DFT results

Crystal, Symmetry, System, Theory, Remark, ΔH_f [eV/atom]
PtNiCu2Al6, P3m1, -, vdW-DF-cx, doubtful: it includes the strain energy of another functional's geometry, -0.5
hexagonal Zr4AlCdC2, P-6m2, -, DFT (PBEsol), -, -0.7
Sc4Ir2Zn, R-3m, -, PET-OMat-S (machine-learned potential), -, -0.7
W3S2Se2Te2, P3m1, P3m1 order with 4% unlike pairs, r2SCAN+D3(BJ), -, -0.5
tetragonal Ba4Zr3Se10, I4/mmm, -, SevenNet-l3i5 (machine-learned potential), -, -1.7
monoclinic NaTiPO5, C2/c, -, DFT (PBEsol), -, -2.6
monoclinic HfSi3O8, C2/m, -, TPSS, doubtful: it includes the strain energy of another functional's geometry, -2.8
orthorhombic ordered InP0.4Sb0.6, Imm2, -, PET-OMAD-S (machine-learned potential), -, -0.1